Computed values

cleavage of the Ge–Ge bond in GeH2(GeH3)-GeH3 (Ge cluster model) by F⁻ in aqueous solution, microsolvated by 4 additional H2O, c(etchant) = 1 mol/L, direct path without an adduct | r²SCAN-D4/SMD//B3LYP-D4 (remark: this method missed its lab check; no saddle was found, so a constrained structure stands in for it) | Gibbs energy of the first transition state relative to the separated reactants (Ge-F forms and Ge-Ge breaks, 25 °C): 143.7 kJ/mol | Gibbs energy of the second transition state relative to the separated reactants (Ge-O forms, 25 °C): 140.8 kJ/mol
the transition state of the gas-phase protolysis SiH(CH3)2(OCH3) + CH3OH → SiH(CH3)(OCH3)2 + CH4, singlet path | ωB97X-D3(BJ) | H-C distance (forming bond): 1.54 Å | H-C Mayer bond order (forming bond): 0.32
(11-20) face of 4H-SiC, initially bare, after uptake of 14.9 S per square nanometre, removal of one surface atom as SiS(g), surface unit cell of 1.07 nm² | r²SCAN+rVV10 (remark: not checked against measurements; a rebuilt layer, which a real surface needn't reach; an upper bound) | removal energy (at the easiest site found, with any ligands taken from the surface): 4.93 eV
interstitial O near the interface of amorphous Al2O3 on amorphous In3GaZn2O8, 1.3 Å into the amorphous Al2O3 from interface 1, bonded to 2 O at charge +2, bonded to 3 Al at charge -2 | HISS (remark: one site in one model; includes a wider rearrangement of the stack; not converged with the cell's size; its depth differs with its charge; the same calculation in HSE06 missed its lab check) | effective correlation energy U (charge +1): 1.74 eV
intermediate in the aqueous cleavage of the Si-O bond of Si(CH3)(OH)2-OSiH3 (a cluster model of a low-k organosilicate) by acid hydrolysis with H3O⁺, 2 further explicit waters, etchant at 1 mol/L, associative path; at this point: adduct | ωB97M-V/SMD//B3LYP-D4 | Si-O Wiberg bond order (bond to the leaving group): 0.38 | intrinsic atomic orbital charge on the central Si: 1.80 e | intrinsic atomic orbital charge on the leaving O: -0.84 e
SiH4/NiSi(111) adsorption system (Ni/Si-terminated, 1.7 CH2CHCH2/nm² preadsorbed), 1.16 nm² surface supercell | optB88-vdW//rev-vdW-DF2 (remark: the same calculation in rev-vdW-DF2 missed its lab check on clean surfaces; it may split as it lands; it binds differently on the clean surface) | change in adsorption energy from the clean surface (positive if weaker): 0.10 eV
Na adatom on bare GaN(10-10) | transition-state theory on rev-vdW-DF2 (remark: the same calculation in r2SCAN+rVV10 missed its lab check on barriers; the prefactor is assumed, and may be tenfold off) | rate per path of hopping in the easiest direction (25 °C): 7.3e+10 s⁻¹ | rate per path of hopping in the easiest direction (100 °C): 2.2e+11 s⁻¹
reaction of [MoO2(C2O4)(H2O)2] with C2H2O4 in water to give [MoO2(C2HO4)2(H2O)] and H2O, ligand, in any protonation state: oxalate | DLPNO-CCSD(T)/CBS//B3LYP-D4 plus ωB97M-V/SMD solvation with no outer waters (remark: not checked against measurements, and ωB97M-V/SMD's mean absolute error on binding constants is 9.3 log units) | log10 of the equilibrium constant at 25 °C: -1.9
α-AlF3(01-12) at its fivefold-coordinated site, reaction Al* + 3 F* + 3 H2O(g) → Al vacancy + Al(OH)3(g) + 3 HF(g) at a top Al atom (originally bonded to 5 F), surface unit cell of 1.92 nm² | ωB97M-V//r²SCAN+rVV10 (remark: r2SCAN+rVV10 missed its lab check on which materials etch) | overall reaction energy per atom removed: 6.86 eV
reactant complex of the gas-phase oxidative addition Cu(hfac) + HI → CuH(hfac)I, singlet; hfac: hexafluoroacetylacetonate | ωB97X-D3(BJ) | I-H distance (bond that the reaction breaks): 1.61 Å | I-H Mayer bond order (bond that the reaction breaks): 0.95 | Cu-I distance (bond that the reaction forms): 2.46 Å | Cu-I Mayer bond order (bond that the reaction forms): 0.64 | Cu-H distance (bond that the reaction forms): 3.12 Å | Cu-H Mayer bond order (bond that the reaction forms): 0.00
the gas-phase dissociative electron attachment e⁻ + Zr(OMe)3(OSiMe3) → Zr(OMe)3 + OSiMe3⁻ | ωB97M-V//ωB97X-D3(BJ) (remark: not checked against measurements) | thermochemical threshold energy at 0 K: 2.79 eV
bare Si0.5Ge0.5(100), with buckled dimers (p(2×2)), C atom (bonded to 2 H and 2 C; one of 2 alike) of intact adsorbed Ru(EtCp)2, coverage 0.82 per nm² | PBEsol ΔSCF on r²SCAN+rVV10 geometries (remark: not checked against measurements; one random arrangement of the alloy; partly dissociated, with a bond stretched by over 18%) | core-level C 1s binding-energy shift (relative to C bonded to 2 H and 2 C in gaseous Ru(EtCp)2): -0.48 eV
α-quartz SiO2 [P3221], S on O's site next to Zr on Si's site, net spin 1 μB at charge -1 and 0 μB at charge -2 | HISS (remark: it has rearranged away from the named sites; a lower electronic state was found; such values missed their lab check) | vertical photoionization energy (electron release from charge -2): 3.42 eV | vertical emission energy if radiative (hole capture at charge -2): 5.55 eV
non-crystalline In–Ga–Zn oxide with [In]:[Ga]:[Zn] = 10:1:1, Zn atom (bonded to 4 O; 3.07 Å from the defect) at an O vacancy (charge +2; the missing O was bonded to 3 In and 1 Zn; nearest metals In at 2.0 Å, Zn at 2.2 Å, In at 2.2 Å, In at 2.9 Å and Zn at 3.1 Å) | LAK on r²SCAN geometries (remark: such values missed their lab check; a learned potential made the glass; includes a lasting rearrangement of the glass) | quadrupole coupling C_Q of ⁶⁷Zn: 17.6 MHz
barium and tungsten co-doped Hf0.5Zr0.5O2, monoclinic P21/c polymorph, 3.12% and 3.12% of cation sites respectively, cell and ions relaxed to zero stress, single Hf15Zr15BaWO64 SQS cell | r²SCAN+rVV10 | density: 8.023 g/cm³ | effective polar phonon frequency: 332 cm-1
β-PbF2(111) surface, reaction Pb* + F* + HCl(g) → PbCl* + HF(g) at a top Pb atom (originally bonded to 7 F), surface unit cell of 1.35 nm² | RPBE//r²SCAN+rVV10 (remark: not checked against measurements; may include a rearrangement of the surface) | reaction energy of the ligand's uptake: 0.78 eV
non-crystalline In–Ga–Zn oxide with [In]:[Ga]:[Zn] = 1:4:1, O atom (bonded to 2 Ga and 1 Zn; 3.69 Å from the defect) at an O vacancy holding two H (charge +2; as one H on metal and a hydroxyl; the missing O was bonded to 1 In, 1 Ga and 1 Zn; nearest metals Ga at 2.0 Å, In at 2.2 Å, Zn at 2.2 Å, Ga at 3.2 Å and Ga at 3.8 Å) | HSE06 on r²SCAN geometries (remark: such values missed their lab check; a learned potential made the glass) | quadrupole coupling C_Q of ¹⁷O: 4.58 MHz
the reaction CH3OH* → CH3* + OH* on Rh(211) precovered with 5.6 Cl per nm², 1.07 nm² cell | optB88-vdW//rev-vdW-DF2 (remark: the same calculation in rev-vdW-DF2 missed its lab check on clean surfaces' barriers) | activation barrier from the adsorbed reactant: 1.96 eV | reverse activation barrier from the separately adsorbed products: 1.72 eV | energy of the transition state relative to the gas-phase reactant: 1.12 eV | energy of the transition state less that on the clean surface, both relative to the gas: 0.64 eV
ScAl7N8 [Cm], Pt on Al's site, an ordered alloy, on the 2a site with 4 N neighbours at a mean 1.91 Å | G0W0@r²SCAN + r²SCAN relaxation energies (remark: spin-orbit coupling matters here, and is left out; less sure for a partly filled d or f shell; a charge may not be stable; an unsure finite-size correction; the carriers may be the host's own; the host's gap may be too narrow; not converged with the cell's size; not checked against measurements) | transition level above valence band (+3/+2): 0.14 eV
formation of CH2* and O* from HCHO* on the Mo(110) slab with EtCp preadsorbed at a surface density of 2.3 nm⁻², 1.75 nm² surface supercell | r²SCAN+rVV10//rev-vdW-DF2 (remark: the same calculation in rev-vdW-DF2 missed its lab check on clean surfaces' barriers) | activation barrier from the adsorbed reactant: 0.54 eV | reverse activation barrier from the separately adsorbed products: 2.23 eV
surface-hydroxylated (0001) α-Al2O3 (areal density of bridging OH = 15.3 nm⁻²), adsorbed product of the step O-H* + AlMe2(OiPr) → O-AlMe(OiPr)* + CH4, coverage = 0.73/nm2 | r²SCAN on r²SCAN+rVV10 geometries (remark: the product may have lower forms) | shift of the vacuum level by the adsorbate (relative to the adsorbate-free surface): 0.57 eV
aminated monoclinic HfO2(001) bearing 3.8 μ-NH2 and 3.8 μ-OH per nm², band of the bend of OH bonded to two Hf (the higher in wavenumber of 2 such; 3 modes per cell) at the reacting site before the step N-H* + HfCl4 → N-HfCl3* + HCl, 1.1 nm² supercell | DFT-PBEsol (remark: not checked against measurements) | infrared intensity (per cell, field normal to the surface): 1.2 km/mol
amorphous gallium zinc oxide with an atomic Ga:Zn ratio of 5:1, O atom (neighbours Ga at 1.86 Å (which has 4 O), Ga at 1.89 Å (4 O), Zn at 1.99 Å (4 O); 2.47 Å from the defect) at an O vacancy (charge +2; the missing O was bonded to 2 Ga and 1 Zn; nearest metals Zn at 2.1 Å, Ga at 2.4 Å, Ga at 2.6 Å, Ga at 2.9 Å and Ga at 3.2 Å) | r²SCAN with a full core hole (remark: such values missed their lab check; a learned potential made the glass) | shift of the onset of the O K-edge absorption (relative to the same atom without the defect): 0.06 eV | shift of the centroid of the O K-edge absorption (relative to the same atom without the defect): -0.37 eV
substitutional C on the Si site near the interface of SiO2 on the polar faces of 4H-SiC, model 3, 4H-SiC(0001) Si face against SiO2, interface 1, 3.2 Å into the 4H-SiC, 4 C nearest neighbours | DFT-r2SCAN (remark: one site in one model; one charge is only metastable; the same calculation in HSE06 missed its lab check) | transition level above valence band of 4H-SiC (+1/0): -0.18 eV